crystal & case & theory & remark & Mg 2p core-level shift relative to the perfect crystal [eV] \\
\hline
MgO & B_{Mg}, charge +1, atom: Mg with 6 O at 2.00 to 2.17 Å and 1 B at 2.44 Å, 2.4 Å from the defect & PBEsol ΔSCF on r2SCAN geometries & such values missed their lab check, which had only other elements; the frozen core may make Mg's shifts 10 to 20% too large & 0.75 \\